Simulation summary

crystal  symmetry  system  theory  remark  result
TaN  P-6m2  free-standing 1.17 nm thick (11-20) film, 8 atomic layers, 300 K, current along [0001], by projection on atomic spheres  DFT (r2SCAN)  magnetic here, unlike the bulk, perhaps spuriously; functionals differ widely on its moments; another spin state competes  proportion of the total ballistic conductance G<sub>bal</sub> on the Ta and N atoms of plane 7 from the top 13.1 %; proportion of the total ballistic conductance G<sub>bal</sub> on the Ta and N atoms of plane 8 from the top 27.7 %
(0001) face of ruthenium with 25% of its hcp hollows filled by oxygen in a 2×2 superstructure  -  C atom (bonded to H, 2 C and Ru; one of 9 alike) of intact adsorbed RuCp2, 0.99 nm⁻² coverage  RPBE ΔSCF on r2SCAN+rVV10 geometries  not checked against measurements; the hole is probably overscreened in this small cell; a charge-transfer final state, so the main line may lie higher  C 1s XPS chemical shift vs. C bonded to H, 2 C and Ru in RuCp2 vapor with the work function of the adsorbate-free surface added -0.10 eV